Q: What does rev-vdW-DF2//r2SCAN+rVV10 give for the reaction Ru(tmm)(CO)3 → Ru(tmm)(CO)2* + CO* (Ru(tmm)(CO)3 = tricarbonyl(trimethylenemethane)ruthenium) on W(110) with a (2×1) array of threefold-coordinated O adatoms at a coverage of 0.5 ML (1.13 nm² cell) (remark: r2SCAN+rVV10 missed its lab check on barriers; a bond of the adsorbed molecule is much longer than in the gas; a lower path may exist; a lower, reacted state exists; the saddle may be that of another motion)?
A: The activation barrier (from the adsorbed state) is 0.20 eV.

Q: What does transition-state theory on rev-vdW-DF2//r2SCAN+rVV10 give for the reaction O-H* + Zr(NMe2)4 → O-Zr(NMe2)3* + HNMe2 (with further changes of bonds; Zr(NMe2)4 = tetrakis(dimethylamido)zirconium) on O-covered TiN(111) (1 ML O in the sites the next N layer would occupy), 1/3 of the O carrying H (0.93 nm² cell, gas at 10 Pa) (remark: this method missed its lab check on sticking probabilities; a lower, reacted state exists; an upper limit; no saddle was found; other bonds change too)?
A: The log10 of the net rate per site in s⁻¹, ignoring competing reactions (150 °C) is 4.2, the log10 of the net rate per site in s⁻¹, ignoring competing reactions (250 °C) is 4.1, the log10 of the net rate per site in s⁻¹, ignoring competing reactions (350 °C) is 4.1 and the log10 of the net rate per site in s⁻¹, ignoring competing reactions (450 °C) is 4.1.